Computed values

When Zn$_2$PBr (space group I$\bar{4}$2d, #122) is calculated with DFT (r2SCAN), the lattice constant a is 5.705 Å and the lattice constant c is 11.52 Å.
We ran DFT (r2SCAN) on BaTiF$_5$ (space group C2/c, #15) and found that its lattice constant a is 9.795 Å, its lattice constant b is 7.103 Å and its lattice constant c is 8.145 Å.